First-principles data

Cs$_2$SiSe$_3$ (space group C2/m) by r²SCAN+rVV10 -> magnetic moment per atom 0.00 μB per atom
TiVRu$_2$ (space group Fm$\bar{3}$m) by r²SCAN -> magnetic moment per atom 0.00 μB per atom
CuBO$_2$ (space group I$\bar{4}$2d) by r²SCAN -> magnetic moment per atom 0.00 μB per atom
CdZn$_2$BeTe$_4$ (space group Pmn2$_1$) by r²SCAN+rVV10 -> magnetic moment per atom 0.00 μB per atom
SnGeO$_4$ (space group P2$_1$/c) by r²SCAN -> magnetic moment per atom 0.00 μB per atom
Ba$_3$Ti$_2$O$_5$Br$_2$ (space group I4/mmm) by r²SCAN+rVV10 (remark: the magnetic order is undecided) -> magnetic moment per atom 0.00 μB per atom
beta-PbO$_2$ (space group P4$_2$/mnm) by r²SCAN+U -> magnetic moment per atom 0.00 μB per atom
Sr$_3$Sn$_2$O$_7$ (space group Cmc2$_1$) by r²SCAN -> magnetic moment per atom 0.00 μB per atom
LiInAlSbO$_6$ (space group Pna2$_1$) by r²SCAN+rVV10 -> magnetic moment per atom 0.00 μB per atom
HeY$_2$Si$_2$O$_7$ (space group C2) by r²SCAN -> magnetic moment per atom 0.00 μB per atom
Sr$_3$LaH$_9$ (space group Pm$\bar{3}$m) by r²SCAN -> magnetic moment per atom 0.00 μB per atom
NaLi$_4$H$_5$ (space group R$\bar{3}$m) by r²SCAN -> magnetic moment per atom 0.00 μB per atom
Ba2In2Se5 (space group Pbca) by r²SCAN+rVV10 -> magnetic moment per atom 0.00 μB per atom
Hf3ZrN2 (space group C2/m) by r²SCAN -> magnetic moment per atom 0.00 μB per atom
NaYSn (space group P6$_3$/mmc) by r²SCAN -> magnetic moment per atom 0.00 μB per atom
Bi$_3$MoO$_6$Cl$_3$ (space group C2/m) by r²SCAN+D4 -> magnetic moment per atom 0.00 μB per atom